Calculated properties

Cd$_{8}$SSe$_{2}$Te$_{5}$ (space group Pmm2, orthorhombic), Te-site Sb (Sb$_{Te}$) (site 1 of 3), substituted fraction x = 1/10; DFT (r2SCAN); theoretical energy gap between occupied and unoccupied states: 0.000 eV
HfTiSi2O8 (space group Cm), neutral O vacancy (site 3 of 8), 36-atom cell; hybrid DFT (HSE06); theoretical energy gap between occupied and unoccupied states: 0.932 eV; M$_{tot}$ per cell: 2 μB
Zn$_{5}$S$_{3}$Se$_{2}$ (space group R3m, rhombohedral), S-site P (P$_{S}$) (site 2 of 3), 16.7% P doping; r²SCAN+D3(BJ); theoretical energy gap between occupied and unoccupied states: 0.000 eV
Hg$_{2}$CdSSe$_{2}$ (space group Cm, monoclinic), S-site Cl (Cl$_{S}$), substituted fraction x = 1/6; DFT (r2SCAN); theoretical energy gap between occupied and unoccupied states: 0.000 eV
Cu2ZnSnS4 (space group P-42c), neutral Zn interstitial, 32-atom cell; PBEsol+D3(BJ); theoretical energy gap between occupied and unoccupied states: 0.041 eV
AlGa$_{3}$As$_{2}$Sb$_{2}$ (space group Amm2, orthorhombic); DFT-PBEsol; theoretical energy gap between occupied and unoccupied states: 0.000 eV
wolframite indium tantalate, Ta-site Co (Co$_{Ta}$), substituted fraction x = 1/4; DFT-PBEsol; theoretical energy gap between occupied and unoccupied states: 0.022 eV
ScLiNa$_{2}$Cl$_{6}$ (space group R3, rhombohedral), neutral antisite Li on the Sc sublattice (Li$_{Sc}$), 40-atom host supercell; hybrid DFT (HSE06); theoretical energy gap between occupied and unoccupied states: 2.464 eV